Formula & System & Method & Remark & Quadrupole coupling C_Q of ¹⁷O [MHz] \\
\hline
InGaZnO4 (amorphous, low density, 5.53 g/cm³) & O atom (bonded to 2 In and 1 Zn; 3.60 Å from the defect) at an O vacancy holding two H (charge 0; as two H on metals; the missing O was bonded to 2 In and 1 Zn; nearest metals In at 2.0 Å, Zn at 2.1 Å, In at 2.1 Å, Zn at 3.6 Å and Zn at 3.6 Å) & LAK on r2SCAN geometries & such values missed their lab check; a learned potential made the glass & 4.85 \\